Simulation summary

| Crystal | Symmetry | Method | Formation energy per atom [eV/atom] |
|---|---|---|---|
| Zn2Mo3N | P4132 | r²SCAN+rVV10 | -0.24 |
| Hf4NbC4 | I4/m | r2SCAN | -0.91 |
| Hg2InB3C16N16 | P3m1 | HSE06+D3 | 0.47 |
| Ta3NiBi12O28 | P1 | HSEsol | -1.56 |
| Mo8O15 | Pmm2 | r²SCAN+U | -1.90 |
| SnPbS2 | Pmc21 | r²SCAN+rVV10 | -0.60 |
| RhBe16Sn15As32 | P2 | r2SCAN | -0.23 |
| K2TeO4 | Cmce | r2SCAN | -1.54 |
| InMg2CuS4 | I-42m | r²SCAN+rVV10 | -1.13 |
| Sr3B2S6 | C2/c | r2SCAN | -1.61 |
| Sn2Te3 | R-3m | r2SCAN | -0.22 |
| ordered Mg0.8Zn0.2O | C2/m | r2SCAN | -2.69 |
| InNi4Ce | F-43m | r2SCAN | -0.34 |
| BaPd2Sb2 | P4/nmm | r2SCAN | -0.87 |
| InMg6LiO8 | Fm-3m | r2SCAN | -2.69 |
| Zr7GeO16 | P1 | r2SCAN | -3.46 |
| Pd4Cu5Sb | P-1 | r2SCAN | -0.17 |
| CoSrN | P42/mmc | r2SCAN | -0.58 |
| Li2CdSnS4 | Pmn21 | HSE06 | -0.97 |
| Pd5La3Si | Imma | r2SCAN | -0.92 |
| GaZn2O2N | Cmc21 | r2SCAN | -1.31 |
| Lu2CaO4 | Cmcm | r2SCAN | -3.63 |
| GaBe2Ru2 | P4/mbm | r2SCAN | -0.45 |
| Nb2B | P-3m1 | r2SCAN | -0.35 |